Calculated properties

We ran scalar-relativistic LDA on an isolated pair of neutral F and Zr atoms (lowest electronic state found, head-on collision, by centre-of-mass energy) (remark: not checked against measurements) and found that its minimum interatomic separation R_min in a collision at 1 eV is 1.341 angstrom, its minimum interatomic separation R_min in a collision at 3 eV is 1.306 angstrom, its minimum interatomic separation R_min in a collision at 10 eV is 1.215 angstrom, its minimum interatomic separation R_min in a collision at 30 eV is 1.062 angstrom, its minimum interatomic separation R_min in a collision at 100 eV is 0.850 angstrom and its minimum interatomic separation R_min in a collision at 300 eV is 0.658 angstrom.
When a free pair of neutral boron and mercury atoms (lowest-energy state found, zero impact parameter, as a function of c.m. collision energy) is calculated with scalar-relativistic Hartree-Fock (remark: not checked against measurements), the minimum interatomic separation R_min in a collision at 1 eV is 1.968 angstrom, the minimum interatomic separation R_min in a collision at 3 eV is 1.703 angstrom, the minimum interatomic separation R_min in a collision at 10 eV is 1.398 angstrom, the minimum interatomic separation R_min in a collision at 30 eV is 1.128 angstrom, the minimum interatomic separation R_min in a collision at 100 eV is 0.859 angstrom and the minimum interatomic separation R_min in a collision at 300 eV is 0.645 angstrom.
We ran scalar-relativistic ωB97M-V on an isolated pair of neutral Y and Re atoms (lowest electronic state found, head-on collision, by centre-of-mass energy) (remark: not checked against measurements) and found that its minimum interatomic separation R_min in a collision at 300 eV is 0.940 angstrom, its minimum interatomic separation R_min in a collision at 1000 eV is 0.703 angstrom and its minimum interatomic separation R_min in a collision at 3000 eV is 0.517 angstrom.
We ran scalar-relativistic r2SCAN on an isolated system of two neutral yttrium atoms (lowest-energy state found, zero impact parameter, as a function of c.m. collision energy) (remark: not checked against measurements) and found that its minimum interatomic separation R_min in a collision at 1000 eV is 0.644 angstrom and its minimum interatomic separation R_min in a collision at 3000 eV is 0.462 angstrom.
When a free pair of neutral boron and calcium atoms (lowest-energy state found, zero impact parameter, as a function of c.m. collision energy) is calculated with scalar-relativistic Hartree-Fock (remark: not checked against measurements), the minimum interatomic separation R_min in a collision at 1 eV is 1.908 angstrom, the minimum interatomic separation R_min in a collision at 3 eV is 1.699 angstrom, the minimum interatomic separation R_min in a collision at 10 eV is 1.326 angstrom, the minimum interatomic separation R_min in a collision at 30 eV is 0.994 angstrom, the minimum interatomic separation R_min in a collision at 100 eV is 0.732 angstrom and the minimum interatomic separation R_min in a collision at 300 eV is 0.4969 angstrom.
When a free pair of neutral nitrogen and gallium atoms (lowest-energy state found, zero impact parameter, as a function of c.m. collision energy) is calculated with scalar-relativistic r2SCAN (remark: not checked against measurements), the minimum interatomic separation R_min in a collision at 1 eV is 1.409 angstrom, the minimum interatomic separation R_min in a collision at 3 eV is 1.327 angstrom, the minimum interatomic separation R_min in a collision at 10 eV is 1.178 angstrom, the minimum interatomic separation R_min in a collision at 30 eV is 0.994 angstrom, the minimum interatomic separation R_min in a collision at 100 eV is 0.758 angstrom and the minimum interatomic separation R_min in a collision at 300 eV is 0.557 angstrom.
When an isolated pair of neutral Zr and Nb atoms (lowest electronic state found, head-on collision, by centre-of-mass energy) is calculated with scalar-relativistic PBE0 (remark: not checked against measurements), the minimum interatomic separation R_min in a collision at 1000 eV is 0.656 angstrom and the minimum interatomic separation R_min in a collision at 3000 eV is 0.468 angstrom.
We ran scalar-relativistic PBE0 on a free pair of neutral carbon and copper atoms (lowest-energy state found, zero impact parameter, as a function of c.m. collision energy) (remark: not checked against measurements) and found that its minimum interatomic separation R_min in a collision at 1 eV is 1.337 angstrom, its minimum interatomic separation R_min in a collision at 3 eV is 1.263 angstrom, its minimum interatomic separation R_min in a collision at 10 eV is 1.114 angstrom, its minimum interatomic separation R_min in a collision at 30 eV is 0.923 angstrom, its minimum interatomic separation R_min in a collision at 100 eV is 0.703 angstrom and its minimum interatomic separation R_min in a collision at 300 eV is 0.528 angstrom.
When a free pair of neutral yttrium and tellurium atoms (lowest-energy state found, zero impact parameter, as a function of c.m. collision energy) is calculated with scalar-relativistic PBE0 (remark: not checked against measurements), the minimum interatomic separation R_min in a collision at 1000 eV is 0.702 angstrom and the minimum interatomic separation R_min in a collision at 3000 eV is 0.4954 angstrom.
When an isolated pair of neutral Na and Bi atoms (lowest electronic state found, head-on collision, by centre-of-mass energy) is calculated with scalar-relativistic MP2 (remark: not checked against measurements; lacks spin-orbit coupling, which matters here), the minimum interatomic separation R_min in a collision at 1 eV is 2.189 angstrom, the minimum interatomic separation R_min in a collision at 3 eV is 1.991 angstrom, the minimum interatomic separation R_min in a collision at 10 eV is 1.653 angstrom, the minimum interatomic separation R_min in a collision at 30 eV is 1.340 angstrom and the minimum interatomic separation R_min in a collision at 100 eV is 1.046 angstrom.
We ran scalar-relativistic CCSD(T) on a free pair of neutral iron and thallium atoms (lowest-energy state found, zero impact parameter, as a function of c.m. collision energy) (remark: not checked against measurements; lacks spin-orbit coupling, which matters here) and found that its minimum interatomic separation R_min in a collision at 1 eV is 2.096 angstrom and its minimum interatomic separation R_min in a collision at 100 eV is 1.144 angstrom.
When a free pair of neutral vanadium and tantalum atoms (lowest-energy state found, zero impact parameter, as a function of c.m. collision energy) is calculated with scalar-relativistic ωB97M-V (remark: not checked against measurements; lacks spin-orbit coupling, which matters here), the minimum interatomic separation R_min in a collision at 1 eV is 1.663 angstrom, the minimum interatomic separation R_min in a collision at 3 eV is 1.581 angstrom, the minimum interatomic separation R_min in a collision at 10 eV is 1.434 angstrom, the minimum interatomic separation R_min in a collision at 30 eV is 1.258 angstrom and the minimum interatomic separation R_min in a collision at 100 eV is 1.038 angstrom.
When a free pair of neutral tin and tantalum atoms (lowest-energy state found, zero impact parameter, as a function of c.m. collision energy) is calculated with scalar-relativistic ωB97M-V (remark: not checked against measurements; lacks spin-orbit coupling, which matters here), the minimum interatomic separation R_min in a collision at 1 eV is 2.085 angstrom, the minimum interatomic separation R_min in a collision at 3 eV is 1.978 angstrom, the minimum interatomic separation R_min in a collision at 10 eV is 1.780 angstrom, the minimum interatomic separation R_min in a collision at 30 eV is 1.533 angstrom and the minimum interatomic separation R_min in a collision at 100 eV is 1.242 angstrom.
When an isolated pair of neutral Ti and Cd atoms (lowest electronic state found, head-on collision, by centre-of-mass energy) is calculated with scalar-relativistic ωB97M-V (remark: not checked against measurements), the minimum interatomic separation R_min in a collision at 1000 eV is 0.602 angstrom and the minimum interatomic separation R_min in a collision at 3000 eV is 0.4153 angstrom.
We ran scalar-relativistic r2SCAN on an isolated pair of neutral Kr and Sr atoms (lowest electronic state found, head-on collision, by centre-of-mass energy) (remark: not checked against measurements) and found that its minimum interatomic separation R_min in a collision at 1000 eV is 0.629 angstrom and its minimum interatomic separation R_min in a collision at 3000 eV is 0.4467 angstrom.
When a free pair of neutral aluminum and nickel atoms (lowest-energy state found, zero impact parameter, as a function of c.m. collision energy) is calculated with scalar-relativistic ωB97M-V (remark: not checked against measurements), the minimum interatomic separation R_min in a collision at 1 eV is 1.641 angstrom, the minimum interatomic separation R_min in a collision at 3 eV is 1.528 angstrom, the minimum interatomic separation R_min in a collision at 10 eV is 1.330 angstrom, the minimum interatomic separation R_min in a collision at 30 eV is 1.111 angstrom, the minimum interatomic separation R_min in a collision at 100 eV is 0.875 angstrom and the minimum interatomic separation R_min in a collision at 300 eV is 0.663 angstrom.
When a free pair of neutral iron and nickel atoms (lowest-energy state found, zero impact parameter, as a function of c.m. collision energy) is calculated with scalar-relativistic MP2 (remark: not checked against measurements; far from CCSD(T), as second order isn't enough), the minimum interatomic separation R_min in a collision at 10 eV is 1.334 angstrom and the minimum interatomic separation R_min in a collision at 30 eV is 1.129 angstrom.
We ran scalar-relativistic MP2 on an isolated pair of neutral V and Ru atoms (lowest electronic state found, head-on collision, by centre-of-mass energy) (remark: not checked against measurements) and found that its minimum interatomic separation R_min in a collision at 100 eV is 0.988 angstrom, its minimum interatomic separation R_min in a collision at 300 eV is 0.794 angstrom, its minimum interatomic separation R_min in a collision at 1000 eV is 0.592 angstrom and its minimum interatomic separation R_min in a collision at 3000 eV is 0.4088 angstrom.
We ran scalar-relativistic MP2 on an isolated pair of neutral Ne and Hg atoms (lowest electronic state found, head-on collision, by centre-of-mass energy) (remark: not checked against measurements) and found that its minimum interatomic separation R_min in a collision at 1 eV is 2.193 angstrom, its minimum interatomic separation R_min in a collision at 3 eV is 1.883 angstrom, its minimum interatomic separation R_min in a collision at 10 eV is 1.562 angstrom, its minimum interatomic separation R_min in a collision at 30 eV is 1.292 angstrom, its minimum interatomic separation R_min in a collision at 100 eV is 1.006 angstrom and its minimum interatomic separation R_min in a collision at 300 eV is 0.760 angstrom.
We ran scalar-relativistic PBE0 on a free pair of neutral zinc and iridium atoms (lowest-energy state found, zero impact parameter, as a function of c.m. collision energy) (remark: not checked against measurements; lacks spin-orbit coupling, which matters here) and found that its minimum interatomic separation R_min in a collision at 1 eV is 1.916 angstrom, its minimum interatomic separation R_min in a collision at 3 eV is 1.798 angstrom, its minimum interatomic separation R_min in a collision at 10 eV is 1.603 angstrom, its minimum interatomic separation R_min in a collision at 30 eV is 1.374 angstrom and its minimum interatomic separation R_min in a collision at 100 eV is 1.110 angstrom.
When a free pair of neutral vanadium and manganese atoms (lowest-energy state found, zero impact parameter, as a function of c.m. collision energy) is calculated with scalar-relativistic LDA (remark: not checked against measurements), the minimum interatomic separation R_min in a collision at 1 eV is 1.284 angstrom, the minimum interatomic separation R_min in a collision at 3 eV is 1.252 angstrom, the minimum interatomic separation R_min in a collision at 10 eV is 1.173 angstrom, the minimum interatomic separation R_min in a collision at 30 eV is 1.049 angstrom, the minimum interatomic separation R_min in a collision at 100 eV is 0.862 angstrom and the minimum interatomic separation R_min in a collision at 300 eV is 0.683 angstrom.
When a free pair of neutral magnesium and copper atoms (lowest-energy state found, zero impact parameter, as a function of c.m. collision energy) is calculated with scalar-relativistic r2SCAN (remark: not checked against measurements), the minimum interatomic separation R_min in a collision at 1000 eV is 0.4399 angstrom and the minimum interatomic separation R_min in a collision at 3000 eV is 0.2909 angstrom.
When a free pair of neutral fluorine and aluminum atoms (lowest-energy state found, zero impact parameter, as a function of c.m. collision energy) is calculated with scalar-relativistic MP2 (remark: not checked against measurements), the minimum interatomic separation R_min in a collision at 1 eV is 1.188 angstrom, the minimum interatomic separation R_min in a collision at 3 eV is 1.156 angstrom, the minimum interatomic separation R_min in a collision at 10 eV is 1.074 angstrom, the minimum interatomic separation R_min in a collision at 30 eV is 0.946 angstrom, the minimum interatomic separation R_min in a collision at 100 eV is 0.745 angstrom and the minimum interatomic separation R_min in a collision at 300 eV is 0.505 angstrom.
We ran scalar-relativistic CCSD(T) on a free pair of neutral helium and manganese atoms (lowest-energy state found, zero impact parameter, as a function of c.m. collision energy) (remark: not checked against measurements) and found that its minimum interatomic separation R_min in a collision at 1 eV is 1.874 angstrom, its minimum interatomic separation R_min in a collision at 3 eV is 1.416 angstrom, its minimum interatomic separation R_min in a collision at 10 eV is 1.071 angstrom, its minimum interatomic separation R_min in a collision at 30 eV is 0.800 angstrom, its minimum interatomic separation R_min in a collision at 100 eV is 0.541 angstrom and its minimum interatomic separation R_min in a collision at 300 eV is 0.3656 angstrom.
We ran scalar-relativistic MP2 on a free pair of neutral bromine and yttrium atoms (lowest-energy state found, zero impact parameter, as a function of c.m. collision energy) (remark: not checked against measurements) and found that its minimum interatomic separation R_min in a collision at 3000 eV is 0.4459 angstrom.
When an isolated system of two neutral barium atoms (lowest-energy state found, zero impact parameter, as a function of c.m. collision energy) is calculated with scalar-relativistic Hartree-Fock (remark: not checked against measurements), the minimum interatomic separation R_min in a collision at 1000 eV is 0.759 angstrom and the minimum interatomic separation R_min in a collision at 3000 eV is 0.540 angstrom.
When an isolated pair of neutral Na and As atoms (lowest electronic state found, head-on collision, by centre-of-mass energy) is calculated with scalar-relativistic MP2 (remark: not checked against measurements), the minimum interatomic separation R_min in a collision at 1000 eV is 0.4485 angstrom and the minimum interatomic separation R_min in a collision at 3000 eV is 0.2958 angstrom.
We ran scalar-relativistic CCSD(T) on a free pair of neutral cadmium and tellurium atoms (lowest-energy state found, zero impact parameter, as a function of c.m. collision energy) (remark: not checked against measurements; less sure, as one determinant describes the pair poorly) and found that its minimum interatomic separation R_min in a collision at 300 eV is 0.992 angstrom and its minimum interatomic separation R_min in a collision at 1000 eV is 0.728 angstrom.
When an isolated pair of neutral Cl and W atoms (lowest electronic state found, head-on collision, by centre-of-mass energy) is calculated with scalar-relativistic Hartree-Fock (remark: not checked against measurements), the minimum interatomic separation R_min in a collision at 300 eV is 0.829 angstrom, the minimum interatomic separation R_min in a collision at 1000 eV is 0.590 angstrom and the minimum interatomic separation R_min in a collision at 3000 eV is 0.4175 angstrom.
When an isolated pair of neutral Br and Nb atoms (lowest electronic state found, head-on collision, by centre-of-mass energy) is calculated with scalar-relativistic PBE0 (remark: not checked against measurements), the minimum interatomic separation R_min in a collision at 1000 eV is 0.629 angstrom and the minimum interatomic separation R_min in a collision at 3000 eV is 0.4528 angstrom.
When a free pair of neutral hydrogen and lutetium atoms (lowest-energy state found, zero impact parameter, as a function of c.m. collision energy) is calculated with scalar-relativistic LDA (remark: not checked against measurements), the minimum interatomic separation R_min in a collision at 1 eV is 1.227 angstrom, the minimum interatomic separation R_min in a collision at 3 eV is 1.142 angstrom, the minimum interatomic separation R_min in a collision at 10 eV is 0.967 angstrom, the minimum interatomic separation R_min in a collision at 30 eV is 0.757 angstrom, the minimum interatomic separation R_min in a collision at 100 eV is 0.536 angstrom and the minimum interatomic separation R_min in a collision at 300 eV is 0.3634 angstrom.
When a free pair of neutral magnesium and rhodium atoms (lowest-energy state found, zero impact parameter, as a function of c.m. collision energy) is calculated with scalar-relativistic LDA (remark: not checked against measurements), the minimum interatomic separation R_min in a collision at 1000 eV is 0.506 angstrom and the minimum interatomic separation R_min in a collision at 3000 eV is 0.3369 angstrom.